Computed values

Within HSE06-D3(BJ)//r²SCAN+rVV10 with a CCSD(T) cluster correction, the etch step (*O)Si(OH)3 + H2O(g) → *OH + Si(OH)4(g) (H2O breaking the last Si-O back bond, with a neighbouring group of the surface as the proton's relay; once the site has reacted with 1 H2O) on OH-terminated α-quartz SiO2(0001) (geminal silanols, 9.7 OH/nm²) (A_cell = 1.44 nm²) (remark: not checked against measurements) is found to have an adsorption energy before reaction (negative if bound) of -0.59 eV, a reaction energy (from the separated reactants to the separated products) of 0.86 eV, a reaction energy (from the separated reactants to the adsorbed products, before desorption) of -0.15 eV and a desorption energy of the gaseous product of 1.01 eV.
The etch step (*Si)SiHF2 + HF(g) → *SiH + SiHF3(g) (HF breaking the last Si-Si back bond) on (111) surface of silicon with one H atop every top-layer Si atom (1.15 nm² slab cell) was studied in ωB97M-V//r²SCAN+rVV10 (remark: not checked against measurements), where its adsorption energy before reaction (negative if bound) equals -0.27 eV, its reaction energy (from the separated reactants to the separated products) equals -1.44 eV, its reaction energy (from the separated reactants to the adsorbed products, before desorption) equals -1.60 eV and its desorption energy of the gaseous product equals 0.17 eV.
Within RPBE//r²SCAN+rVV10, the reaction Si2H6(g) → Si2H5* + H* (dissociative adsorption) at the two atoms of one dimer (bare Ge and bare Ge) on biaxially strained (−3.0%) clean Ge(001)-(2×1) (in-plane supercell area 2.41 nm²) (remark: not checked against measurements) is found to have an adsorption energy before reaction (negative if bound) of 0.47 eV and a reaction energy (from the separated reactants to the product) of -0.64 eV.
Within r²SCAN+rVV10, the reaction GeH2(g) + H* → GeH3* (insertion in a surface bond) at a surface Ge atom next to Si on H-passivated Si(001)-(2×1) (in-plane supercell area 2.36 nm²) (remark: not checked against measurements) is found to have an adsorption energy before reaction (negative if bound) of -1.07 eV and a reaction energy (from the separated reactants to the product) of -2.39 eV.
Within RPBE//r²SCAN+rVV10, the reaction O-H* + Hf(NEt2)4 → O-Hf(NEt2)3* + HNEt2 (first ligand exchange) on hydroxylated alpha-Al2O3 (0001) surface with 15.3 bridging OH groups per square nanometre (in-plane supercell area 1.37 nm²) (remark: not checked against measurements) is found to have an adsorption energy before reaction (negative if bound) of 0.69 eV, a reaction energy (from the separated reactants to the separated products, at the best site found) of 0.24 eV and a reaction energy (from the separated reactants to the adsorbed products, before desorption) of 2.78 eV.
The reaction O-Hf(NMe2)3* + O3 → O-Hf(NMe2)2(NMeCH2-OOOH)* (oxidant's insertion; following O-H* + Hf(NMe2)4 → O-Hf(NMe2)3* + HNMe2; the grafted Hf is bonded to two O of the surface) on hydroxylated monoclinic HfO2(-111), with 2.3 terminal OH and 2.3 bridging OH per nm² (1.31 nm² cell) was studied in r²SCAN+rVV10 (remark: not checked against measurements; an electron probably moves on adsorption; its electronic state is in doubt; the surface has already gained unpaired spins), where its adsorption energy before reaction (negative if bound) equals -1.76 eV.
Within rev-vdW-DF2//r²SCAN+rVV10, the reaction NH3(g) → NH2* + H* (dissociative adsorption; NH2 goes to the Si atom and H to the C atom) at an atom of a step's edge and a top atom bonded to it (bare C and bare Si) on otherwise H-terminated 4H-SiC(0001) with bilayer steps (in-plane supercell area 2.62 nm²) (remark: not checked against measurements) is found to have an adsorption energy before reaction (negative if bound) of -1.68 eV and a reaction energy (from the separated reactants to the product) of -3.33 eV.
Within RPBE//r²SCAN+rVV10, the etch step (*N)2(*NH)Si(OH) + HF(g) → (*N)(*NH)SiF(OH) + *NH (HF breaking the Si-N back bond (to *N)) on (0001) face of beta-Si3N4 carrying 6.0 NH2 and 6.0 NH groups per square nanometer (A_cell = 1.50 nm²) (remark: not checked against measurements) is found to have an adsorption energy before reaction (negative if bound) of -0.39 eV, a reaction energy (from the separated reactants to the product) of 0.41 eV and a reaction energy (from the separated reactants to the product, at the best site found) of 0.22 eV.
The etch step *GaF + HF(g) → *GaF-F + H (on 1 N) (HF splitting its H-F bond) on GaN(0001), with three F for every four top Ga atoms (initial N site coordination: 4 Ga at 1.95/1.95/1.95/1.97 Å, A_cell = 1.05 nm²) was studied in RPBE//r²SCAN+rVV10 (remark: not checked against measurements; the polar slab has an unscreened field), where its adsorption energy before reaction (negative if bound) equals -0.44 eV and its reaction energy (from the separated reactants to the product) equals 0.34 eV.
The reaction BH3 → BH2* + H* (dissociative adsorption) on clean Ru(0001) (in-plane supercell area 1.01 nm²) was studied in RPBE//r²SCAN+rVV10 (remark: not checked against measurements), where its adsorption energy before reaction (negative if bound) equals -2.31 eV and its reaction energy (from the separated reactants to the product) equals -2.17 eV.
Within HSE06-D3(BJ)//r²SCAN+rVV10, the reaction O-H* + GaMe3 → O-GaMe2* + CH4 (first ligand exchange) on hydroxylated rutile SnO2(110), with 4.7 terminal OH and 4.7 bridging OH per nm² (1.29 nm² cell) (remark: not checked against measurements; sensitive to the slab's thickness) is found to have an adsorption energy before reaction (negative if bound) of -0.89 eV, a reaction energy (from the separated reactants to the separated products) of -2.06 eV, a reaction energy (from the separated reactants to the adsorbed products, before desorption) of -2.28 eV and a desorption energy of the gaseous product of 0.22 eV.
The reaction Ge2H6(g) → GeH3* + GeH3* (dissociative adsorption; GeH3 goes to the Sn atom and GeH3 to the Ge atom) at the two atoms of one dimer (bare Ge and bare Sn) on H/Ge(001)-(2×1), H-covered everywhere but the reaction site (in-plane supercell area 2.56 nm²) was studied in HSE06-D3(BJ)//r²SCAN+rVV10 with a ωB97M-V cluster correction (remark: not checked against measurements), where its adsorption energy before reaction (negative if bound) equals -0.67 eV.